{"compound": "BiTi₆S₁₃Cl", "space_group": "R3, no. 146", "system": "anion: S", "method": "HSE06+D3", "ΔE_hydrolysis (to H₂S) [eV per H₂O]": -0.21}